Simulation summary

According to r2SCAN, an O vacancy holding two H in amorphous In-Ga-Zn oxide (In:Ga:Zn = 1:1:4) (remark: a learned potential made the glass; not checked against measurements) has a standard deviation over sites of the lowest single-hop barrier (charge 0, from two H on metals to one H on metal and a hydroxyl) of 0.18 eV and a standard deviation over sites of the lowest single-hop barrier (charge 0, H moves among the metals) of 0.48 eV.